DFT results

Within r2SCAN ΔSCF on r2SCAN+rVV10 geometries, an O atom (in MoO2; bonded to Mo, and to 2 Al of the surface; one of 2 alike) of the adsorbed product of the step MoO2Cl* → MoO2* + Cl* (earlier: MoO2Cl2 dissociates at its bond to Cl) on clean (111) surface of aluminum (adsorbed at an areal density of 0.91/nm²) (remark: its lab check passed, but had no case like this; the product may have lower forms) is found to have an O 1s core-level binding energy relative to E<sub>F</sub> (calibrated against one experimental peak) of 530.17 eV.